Computed values

Sr₂C₁₂HF in P6̄m2, No. 187 by r2SCAN meta-GGA => volume 10.7 A^3/atom
CaTi₄N₅ in R3̄m, No. 166 by r2SCAN meta-GGA => volume 10.2 A^3/atom
AlTa3O6 in P6322 by r2SCAN meta-GGA => volume 10.9 A^3/atom
Si₃As₂O₉ in P6̄2c, No. 190 by r2SCAN meta-GGA => volume 15.8 A^3/atom
ReRuOs₂ in P6̄m2, No. 187 by r2SCAN meta-GGA => volume 14.1 A^3/atom
CeHfSbO₆ in P3̄1c, No. 163 by HSE06 hybrid DFT => volume 14.2 A^3/atom
Sr₂LaO₃ in I4/mmm, No. 139 by DFT (PBEsol) => volume 16.6 A^3/atom
NiCu₅Zn₂ in I4/mmm, No. 139 by r2SCAN meta-GGA => volume 11.7 A^3/atom
ZrTiNb₂O₆N₂ in P1̄, No. 2 by r2SCAN meta-GGA => volume 13.4 A^3/atom
ThFe₄Sb₁₂ in Im3̄, No. 204 by DFT (PBEsol) => volume 21.6 A^3/atom
Sr₂Pt₂Ag in Immm, No. 71 by r2SCAN meta-GGA => volume 24.0 A^3/atom
W₈N in Fmm2, No. 42 by r2SCAN meta-GGA => volume 14.7 A^3/atom
MgAlSiP₃ in C222₁, No. 20 by r2SCAN meta-GGA => volume 20.7 A^3/atom
Zn₂SnP₂Te in I4̄m2, No. 119 by r2SCAN meta-GGA => volume 24.4 A^3/atom
HfTa₂TeO₁₀ in I4̄m2, No. 119 by HSE06 hybrid DFT => volume 13.7 A^3/atom
K₂HgCd₃Te₅ in P1̄, No. 2 by r2SCAN meta-GGA => volume 37.5 A^3/atom